- SiMgOx glass (Si:Mg = 54:46): DFT-r2SCAN (remark: a learned potential made the glass) static dielectric constant 6.222